Computed values

Q: What does r2SCAN give for InN₃Sr₃ (P6₃/m, #176) (elements: metals)?
A: The lowest energy change on exchanging the positions of two dissimilar atoms is 3.03 eV.

Task: estimate the LDA result for Ir₂NiPt₂Rh (P2/m, #10).
Answer: E_f 0.00 eV atom⁻¹

Q: What does r²SCAN+rVV10 give for B₄C₄Li₂Mg (C2/m, #12)?
A: The net spin moment is 0.00 μB/atom.

Task: estimate the r2SCAN result for a neutral vacancy on the oxygen sublattice (VO) in wolframite InO₄Ta (O-rich conditions).
Answer: formation energy 5.11 eV

Q: What does r2SCAN give for the (11-23) surface of V9N4 (R-3m)?
A: The E_surf is 2.84 J m⁻².

Q: What does derived from a search for surface states (r²SCAN) give for SrC2 (P42/mmc)?
A: The surface band gap as a percentage of the bulk gap at the semi-local level is 100 %.

Task: estimate the the study of adsorption in BEEF-vdW (on RPBE's structures) result for the (101) surface of NiAg6Au17 (Immm).
Answer: BEEF-vdW uncertainty in the adsorption energy of COOH 0.20 eV and σ_BEEF-vdW(ΔE_ads(COOH) − ΔE_ads(HCOO)) 0.10 eV

Task: estimate the r²SCAN+rVV10 result for Ba₉Bi₂Te₆ (P2₁/c, #14).
Answer: E_f -1.81 eV atom⁻¹

Task: estimate the G0W0 from r²SCAN (with r²SCAN's spin-orbit coupling added) result for CsO₂Sb (C2/c, #15).
Answer: calculated spin-orbit-corrected G0W0 minimum direct gap 4.41 eV and calculated difference between the direct and fundamental band gaps (G0W0+SOC) 0.01 eV

Task: estimate the HSE06+D3 result for Cd3(SO4)F4 (P-3).
Answer: net spin moment 0.00 μB/atom

Q: What does r²SCAN+rVV10 give for AgGaMgTe₃ (Cm, #8)?
A: The E_f is -0.51 eV atom⁻¹.

Task: estimate the r2SCAN result for GeOs₄Si₅ (P2₁2₁2, #18).
Answer: electronic part of the relative permittivity at the r²SCAN level 17.87

Q: What does a calculation of effective masses (r²SCAN on HSE06's structure, without spin-orbit coupling) give for Tm2(CN2)3 (R-3c)?
A: The energy separation between the CBM and the opposite-spin conduction band edge is 0.00 eV, the splitting between the lowest and next conduction bands at the conduction band minimum is 0.28 eV, the minimum splitting between the top two valence bands near the VBM is 0.00 eV, the smallest principal effective mass of holes is 1.78 m₀, the maximum eigenvalue of the hole effective-mass tensor is 3.59 m₀ and the magnitude of the exchange splitting of the valence band edge is 0.00 eV.

Task: estimate the HSE06 result for Nb₂O₇SiSr₂ (Pca2₁, #29).
Answer: calculated band gap 1.98 eV

Q: What does r²SCAN+rVV10 give for the CS₇SiTl₆ (21̄1̄3) surface (R3, #146) (remark: perhaps lowered by a distortion)?
A: The E_surf is 0.27 J m⁻².

Task: estimate the r²SCAN+rVV10 result for OsRuTe₄ (P2/m, #10).
Answer: shear modulus G 82 GPa and tensile modulus 202 GPa

Q: What does r2SCAN give for the Cs₂F₆Si (110) surface (Fm3̄m, #225)?
A: The E_surf is 0.19 J m⁻².

Task: estimate the r2SCAN result for the In₂O₃ (211) surface (Pbcn, #60).
Answer: E_surf 1.41 J m⁻²

Task: estimate the r2SCAN result for IrSn₂ (Fm3̄m, #225).
Answer: ρ 11.06 g cm⁻³, decomposition energy (negative if stable) -45 meV atom⁻¹, cohesive energy per atom 4.85 eV atom⁻¹ and Fermi-level density of states 0.40 per eV per atom

Q: What does r2SCAN give for H₂MgO₆V₂ (Pnma, #62)?
A: The calculated direct band gap is 0.65 eV.

Q: What does r2SCAN give for UAl26B54 (P6/mmm)?
A: The V/N is 8.7 A^3/atom.

Task: estimate the r2SCAN result for the HfN₃Ti₂ (133̄) surface (C2/c, #15).
Answer: WF 2.47 eV

Task: estimate the r²SCAN+U result for CaCuO2 (P4/mmm).
Answer: E_f -2.05 eV atom⁻¹

Q: What does r2SCAN give for BiO₆₄Zr₃₁ (Amm2, #38)?
A: The E_f is -3.63 eV atom⁻¹.

Task: estimate the r²SCAN+rVV10 result for Al3SbTe3 (R3m).
Answer: net spin moment 0.00 μB/atom

Task: estimate the r²SCAN+rVV10 result for FGa₂S₆Sr₂Y (P4̄2₁m, #113).
Answer: net spin moment 0.00 μB/atom

Task: estimate the RPBE result for the Pt₈Ru (301) surface (I4/mmm, #139) (slab: large).
Answer: CO adsorption energy (RPBE) -1.96 eV

Q: What does HSEsol give for O₂₄Pb₄Pt₃Sn₅ (P2, #3)?
A: The E_f is -1.16 eV atom⁻¹.

Q: What does r2SCAN give for the (100) surface of LiAuAl2 (Fm-3m)?
A: The WF is 3.42 eV.

Q: What does r²SCAN+rVV10 give for O₄PSb (P2₁/m, #11)?
A: The V/N is 13.4 A^3/atom.

Q: What does r2SCAN give for the HfNi₃ (100) surface (I4/mmm, #139) (NSP calculation)?
A: The E_surf is 2.55 J m⁻².

Q: What does r2SCAN give for a neutral vacancy on the zinc sublattice (VZn) in Ag₂S₄SnZn (I4̄2m, #121) (Zn-rich conditions)?
A: The formation energy is 3.24 eV.